[r²SCAN] defect-free O site near the all-amorphous interface of Al2O3 on InGa3Zn2O8, 0.8 Å into the amorphous InGa3Zn2O8 from interface 2, total charge +1, reaction: O-H → H on another O, sought towards the channel's middle (remark: one path at one site in one model; an end point may not be fully relaxed; the path dips below its start; the reactants have a lower arrangement; not checked against measurements): energy of the final state relative to the initial state = -0.36 eV
[r²SCAN+rVV10] Si dangling bond backed by two O and one Si near the SiO2/Si(110) interface, 1.4 Å into the amorphous SiO2 from interface 1, total charge 0, reaction: Si• + HF → Si-F + H (remark: one path at one site in one model; the released atom ends up bonded, not free; not checked against measurements): energy of the final state relative to the initial state = -1.18 eV
[HISS] As dangling bond (backed by two Ga and one As) near the interface of Al2O3 on As-terminated GaAs(001), 1.2 Å into the GaAs from interface 1, the upper As-terminated (001) face of GaAs against Al2O3, total charge 0, reaction: As• + H2 → As-H + H (remark: one path at one site in one model; the dangling bond's spin starts on another atom; the released atom ends up bonded, not free; not checked against measurements): energy of the final state relative to the initial state = 0.04 eV
[HISS] V_O near the a-HfO2/a-InGaZn4O7 interface, 5.5 Å into the amorphous HfO2 from interface 2, total charge +2, reaction: H in the O vacancy + H on a nearby anion → the vacancy + H2 (remark: one path at one site in one model; the H2 is bound to the site; the reactants have a lower arrangement; not checked against measurements): energy of the final state relative to the initial state = 1.47 eV
[LC-ωPBE] Si_3≡C• defect near the interface of SiO2 on the polar faces of 4H-SiC, 0.8 Å into the 4H-SiC from interface 2, the C face, (000-1), of 4H-SiC against SiO2, total charge 0, reaction: among the atoms of C• + HCl, a step that breaks Cl-H and forms Si-Cl and O-H (remark: one path at one site in one model; not checked against measurements): energy of the final state relative to the initial state = 1.28 eV
[HISS] V_O near the a-HfO2/a-InGaZnO4 interface, 2.6 Å into the amorphous InGaZnO4 from interface 2, total charge +2, reaction: H in the O vacancy + H on a nearby anion → the vacancy + H2 (remark: one path at one site in one model; the end was held apart, and is no minimum; the H2 is bound to the site; not checked against measurements): energy of the final state relative to the initial state = 1.75 eV
[HSE] near-interface V_O, monoclinic HfO2(001) on amorphous SiO2, 5.9 Å into the monoclinic HfO2 from interface 1, total charge 0, reaction: among the atoms of the O vacancy + H2, a step that breaks Hf-H, Hf-H and Hf-H and forms Hf-H and Hf-H (remark: one path at one site in one model; not checked against measurements): energy of the final state relative to the initial state = 0.11 eV
[HISS] regular Zr–O bond near the interface between amorphous SiO2 and amorphous ZrO2 on top of it, 2.1 Å into the amorphous ZrO2 from interface 1, total charge 0, reaction: Zr-O + H2O → Zr-OH + H-O (remark: one path at one site in one model; the bonds that change differ from those named; an end point may not be fully relaxed; may include a change elsewhere in the stack; the path dips below its end; not checked against measurements): energy of the final state relative to the initial state = 1.55 eV
[r²SCAN] (Si2Al)≡N• dangling bond near the Si3N4/polar Al0.25Ga0.75N interfaces, 1.2 Å into the amorphous Si3N4 from interface 1, the metal face, (0001), of Al0.25Ga0.75N against Si3N4, total charge 0, reaction: N-H + H′2 → N-H′ + HH′ (remark: one path at one site in one model; an end point may not be fully relaxed; the path dips below its end; not checked against measurements): energy of the final state relative to the initial state = 0.00 eV
[RPBE] regular Al–O bond near the interface between amorphous InGaZn4O7 and amorphous Al2O3 on top of it, 1.3 Å into the amorphous Al2O3 from interface 2, total charge 0, reaction: Al-O + H2 → Al-H + H-O (remark: one path at one site in one model; not checked against measurements): energy of the final state relative to the initial state = 2.05 eV
[r²SCAN] •Ge≡Ge3 defect near the Al2O3/Ge(001) interface, 0.7 Å into the Ge from interface 1, the upper (001) face of Ge against Al2O3, total charge +1, reaction: among the atoms of Ge-H + H in a bond of the channel, a step that breaks Ge-Ge, Ge-H, Ge-O and Ge-H and forms Ge-Ge, Ge-O and O-H (remark: one path at one site in one model; the start is hardly a minimum; not checked against measurements): energy of the final state relative to the initial state = -1.71 eV
[RPBE] oxygen vacancy near the interface between a HfO2/SiO2 stack and Si0.75Ge0.25(001) strained to the silicon lattice, 2.6 Å into the amorphous SiO2 from interface 1, the upper (001) face of Si0.75Ge0.25 against SiO2, total charge 0, reaction: among the atoms of Si-Si + H2, a step that breaks H-H and forms Hf-O, Si-H and Si-H (remark: one path at one site in one model; the reactants have a lower arrangement; not checked against measurements): energy of the final state relative to the initial state = -2.19 eV
[r²SCAN] N dangling bond (backed by three Al) near the interface of Al2O3 on Al0.25Ga0.75N(0001), 1.1 Å into the Al0.25Ga0.75N from interface 2, the N face, (000-1), of Al0.25Ga0.75N against Al2O3, total charge 0, reaction: N• + H2 → N-H + H (remark: one path at one site in one model; the start was held apart, and is no minimum; the H2 is bound to the site; the released atom ends up bonded, not free; not checked against measurements): energy of the final state relative to the initial state = -0.66 eV
[HSE] a regular O atom near the interface of amorphous HfO2 on amorphous In2O3, 6.5 Å into the amorphous In2O3 from interface 1, total charge +1, reaction: O-H → H on another O, sought towards the channel's middle (remark: one path at one site in one model; the reactants have a lower arrangement; the products have a lower arrangement; not checked against measurements): energy of the final state relative to the initial state = 0.18 eV
[HISS] •Si≡C3 defect near the Al2O3/4H-SiC(0001) interface, 0.9 Å into the 4H-SiC from interface 1, the Si face, (0001), of 4H-SiC against Al2O3, total charge +1, reaction: Si-H + H on an anion → bare Si + H2 (remark: one path at one site in one model; the end was held apart, and is no minimum; the H2 is bound to the site; the same calculation in HSE06 missed its lab check): energy of the final state relative to the initial state = 1.30 eV
[r²SCAN] N dangling bond (backed by two Si) near the interface of Si3N4 on the polar faces of GaN, 4.8 Å into the amorphous Si3N4 from interface 2, the N face, (000-1), of GaN against Si3N4, total charge 0, reaction: N-H + H′2 → N-H′ + HH′ (remark: one path at one site in one model; not checked against measurements): energy of the final state relative to the initial state = 0.00 eV
[r²SCAN+rVV10] regular Ga-O bond near the interface of amorphous Al2O3 on β-Ga2O3(-201), 1.8 Å into the β-Ga2O3 from interface 1, total charge 0, reaction: Ga-O + H2 → Ga-H + H-O (remark: one path at one site in one model; an end point may not be fully relaxed; the reactants have a lower arrangement; the products have a lower arrangement; not checked against measurements): energy of the final state relative to the initial state = 0.95 eV
[r²SCAN] As dangling bond (backed by one Al, one Ga and one In) near the interface of Al2O3 on As-terminated In0.5Ga0.5As(001), 1.1 Å into the In0.5Ga0.5As from interface 1, the upper As-terminated (001) face of In0.5Ga0.5As against Al2O3, total charge 0, reaction: among the atoms of As• + HF, a step that breaks F-H and forms As-H (remark: one path at one site in one model; not checked against measurements): energy of the final state relative to the initial state = -0.73 eV
[HSE] a regular Ga-O bond near the interface of amorphous HfO2 on amorphous InGa3Zn2O8, 2.2 Å into the amorphous InGa3Zn2O8 from interface 1, total charge 0, reaction: Ga-O + NH3 → Ga-NH2 + H-O (remark: one path at one site in one model; an end point may not be fully relaxed; the end is hardly a minimum; the products have a lower arrangement; not checked against measurements): energy of the final state relative to the initial state = 1.09 eV
[HSE] •Si≡Si3 defect near the HfSiO4/Si(001) interface, 0.6 Å into the Si from interface 1, the upper (001) face of Si against HfSiO4, total charge 0, reaction: Si• + HF → Si-F + H (remark: one path at one site in one model; the released atom ends up bonded, not free; not checked against measurements): energy of the final state relative to the initial state = 0.81 eV
[HSE] an O vacancy near the interface of Si4O5N2 on Si(001), 0.8 Å into the amorphous Si4O5N2 from interface 1, total charge 0, reaction: among the atoms of Si-Si + H2, a step that breaks H-H and forms Si-H and Si-H (remark: one path at one site in one model; not checked against measurements): energy of the final state relative to the initial state = -2.21 eV
[HSE] an O vacancy near the interface of amorphous SiO2 on amorphous InGaZnO4, 1.2 Å into the amorphous InGaZnO4 from interface 2, total charge +2, reaction: H in the O vacancy + H on a nearby anion → the vacancy + H2 (remark: one path at one site in one model; the bonds that change differ from those named; an end point may not be fully relaxed; may include a change elsewhere in the stack; the path dips below its end; the reactants have a lower arrangement; not checked against measurements): energy of the final state relative to the initial state = 0.15 eV
[HISS] •Si≡Si3 defect near the Al2O3/Si(001) interface, 0.9 Å into the Si from interface 1, the upper (001) face of Si against Al2O3, total charge 0, reaction: Si-H + H′2 → Si-H′ + HH′ (remark: one path at one site in one model; the same calculation in HSE06 missed its lab check): energy of the final state relative to the initial state = 0.00 eV
[r²SCAN+rVV10] a Ge dangling bond (backed by three Ge) near the interface of GeO2 on Ge(001), 1.5 Å into the Ge from interface 2, total charge 0, reaction: Ge• + HF → Ge-F + H (remark: one path at one site in one model; the released atom ends up bonded, not free; the reactants have a lower arrangement; not checked against measurements): energy of the final state relative to the initial state = 0.58 eV